First-principles data

According to PBEsol ΔSCF on HSE06 geometries, a Si atom (bonded to 1 F at 1.66 Å, 1 N at 1.73 Å and 2 Si at 2.33 to 2.37 Å; bonded to the added F; 1.3 Å into the Si from the interface) at a regular Si-Si bond with added 2 F (charge 0; 1.3 Å into the Si from the interface) in a stack of SiO$_{2}$/Si(001) structure after nitridation (remark: atoms' shifts narrowly missed their lab check; one small model of the interface; the frozen core made Si's shifts 12% too large in test molecules) has a XPS binding-energy shift of Si 2p from the same atom's defect-free value of 0.96 eV, an initial-state Si 2p binding energy shift relative to the same atom in the defect-free structure of 0.61 eV and a contribution of final-state screening to the silicon 2p XPS shift compared with the same atom without the defect of 0.35 eV.